DD-RSH-CAM gives interstitial Cu in B4C (Cm) a distance from the Cu atom to its nearest neighbour, B (charge +1) of 1.98 Å and a distance from the Cu atom to its nearest neighbour, B (charge -1) of 1.94 Å.